We ran HSE06 with spin–orbit coupling on mobile holes (h⁺) in Cu₃AsS₄ (space group I4̄2m, tetragonal) and found that its Seebeck coefficient S at T = 600 K and doping concentration 1e+18 cm⁻³ is 661 μV/K, its Seebeck coefficient S at T = 600 K and doping concentration 1e+19 cm⁻³ is 477 μV/K, its Seebeck coefficient S at T = 600 K and doping concentration 1e+20 cm⁻³ is 282 μV/K and its Seebeck coefficient S at T = 600 K and doping concentration 1e+21 cm⁻³ is 111 μV/K.

We ran r2SCAN with spin–orbit coupling on holes in Cu2O (space group Pn-3m) (remark: The undoped crystal's own electrons and holes change the coefficient by 10 μV/K or more up to 10¹⁸ per cm³ at 600 K and up to 10¹⁹ at 900 K, and the second set's often at heavier doping and lower temperature too. Those values, of which some even have their sign reversed, hang on the gap, and on giving electrons and holes the same relaxation time. r2SCAN usually makes a gap too narrow. HSE06 gives these bands a gap of 1.92 eV) and found that its Seebeck coefficient S at T = 600 K and doping concentration 1e+18 cm⁻³ is 675 μV/K, its Seebeck coefficient S at T = 600 K and doping concentration 1e+19 cm⁻³ is 514 μV/K, its Seebeck coefficient S at T = 600 K and doping concentration 1e+20 cm⁻³ is 330 μV/K and its Seebeck coefficient S at T = 600 K and doping concentration 1e+21 cm⁻³ is 178 μV/K.